DFT results

a-SiO2 with an OH site density of 4.1 sites/nm², reaction O-H* + Hf(OtBu)4 → O-Hf(OtBu)3* + tBuOH (Hf(OtBu)4 = tetrakis(tert-butoxo)hafnium) at a full inhibitor layer of butylphosphonic acid (bound by BuPO3H2 + OH* → PC4H10O3* + H2O; 3.4 per nm²), A = 1.45 nm², P = 10 Pa by transition-state theory on ωB97M-V//r²SCAN+rVV10 (remark: not checked against measurements; crowded by its periodic images; from a constrained structure, not a true saddle; one patch of a glass that a learned potential made; other bonds change too; the slab has a lower form; with estimated vibrations) → log10 of the rate constant of the reaction from the adsorbed state in s⁻¹ (250 °C) -52.2